With r2SCAN meta-GGA, we obtain for LaZrP2 [R-3m] a density of states within about 0.2 eV of the Fermi energy of 0.390 states/eV per atom and an avg. Fermi velocity vF of 6.121 10⁵ m/s.
Calculations on NiAgPd2In2 [P3m1] with HSE06 hybrid DFT yield a density of states within about 0.2 eV of the Fermi energy of 0.330 states/eV per atom.